First-principles data

Zn at the Σ5 (310)[001] symmetric tilt grain boundary in fcc Rh, one solute atom per 0.91 nm²; r2SCAN (remark: not checked against measurements); surface segregation energy from a substitutional site in bulk Rh, solute left at its as-cleaved site (negative if bound) -0.33 eV
F segregant at the Ti-terminated Rh(111)/TiN(111) coincidence interface, areal solute density 1/1.00 nm⁻², commensurate 16:13 surface cells, θ = 13.9°, ε(TiN) = -0.4%, -0.4%; r2SCAN (remark: not checked against measurements; an idealized interface, with no sites tried inside the TiN; the conductor would break within itself first); E_seg,FS (solute, bulk Rh substitutional site to Rh fracture surface, negative if bound) -3.73 eV
Mn at the coincidence interface of Rh(111) with Ta-terminated WC-type TaN(0001), one solute atom per 1.00 nm², matched at 16:13 surface cells, rotated by 13.9°, TaN strained by 1.5% and 1.5%; r2SCAN (remark: not checked against measurements; an idealized interface, with no sites tried inside the TaN; the host has moments that may be an artifact; the conductor would break within itself first); E_seg,FS (solute, bulk Rh substitutional site to Rh fracture surface, negative if bound) -0.30 eV
interfacial Ru in the Rh(111)/Si3N4(0001) coincidence interface (beta polymorph of Si3N4), areal solute density 1/1.56 nm⁻², commensurate 25:3 surface cells, θ = 30°, ε(Si3N4) = 2%, 2%; r2SCAN (remark: not checked against measurements; an idealized interface, with no sites tried inside the Si3N4; the host has moments that may be an artifact); E_seg,FS (solute, bulk Rh substitutional site to Rh fracture surface, negative if bound) -0.16 eV